Task: estimate the r²SCAN result for MgCo₂In₅ in #84.
Answer: magnon stiffness constant D 851 meV Å² and magnetic exchange stiffness (A_ex) 2.1 pJ/m

Q: What does r²SCAN give for MnCr₂SbO₈ in #65?
A: The magnon stiffness constant D is 409 meV Å² and the magnetic exchange stiffness (A_ex) is 2.7 pJ/m.

Q: What does r²SCAN give for Cs₂AlTe₃O₁₂ in #166?
A: The magnon stiffness constant D is 543 meV Å² and the magnetic exchange stiffness (A_ex) is 0.85 pJ/m.

Task: estimate the r²SCAN result for Ba₂ScIrO₆ in #225.
Answer: magnon stiffness constant D 331 meV Å² and magnetic exchange stiffness (A_ex) 2.0 pJ/m

Q: What does r²SCAN give for Cs₆NbF₁₂ in #148?
A: The magnon stiffness constant D is 248 meV Å² and the magnetic exchange stiffness (A_ex) is 0.18 pJ/m.

Task: estimate the r²SCAN result for ScTiP in #129.
Answer: magnon stiffness constant D 353 meV Å² and magnetic exchange stiffness (A_ex) 1.3 pJ/m

Task: estimate the r²SCAN result for KSiF₆ in #166.
Answer: magnon stiffness constant D 173 meV Å² and magnetic exchange stiffness (A_ex) 0.65 pJ/m

Task: estimate the r²SCAN+U result for Eu₂(CN₂)Br₂ in #12.
Answer: magnon stiffness constant D 2.8 meV Å² and magnetic exchange stiffness (A_ex) 0.10 pJ/m